Calculated properties

Within r2SCAN ΔSCF on r2SCAN+rVV10 geometries, a surface Mo atom (bonded to H and 10 Mo; level with the adsorbate-free surface's top heavy atom; one of 2 alike) beside reacted AlH3(NMe3) (split into C3H11AlN (on Mo) and H (on Mo)) on bare Mo(110) (coverage 0.89 per nm²) (remark: its lab check passed, but had no case like this; other products may be lower) is found to have a Mo 3d5/2 BE (vs. E_F, one-point calibration to experiment) of 227.73 eV, a Mo 3d5/2 core-level shift with respect to the substrate line of -0.17 eV, a Mo 3d5/2 BE shift from the substrate line (initial-state part only) of -0.02 eV and a final-state term of ΔE_B(Mo 3d5/2) relative to the substrate peak of -0.15 eV.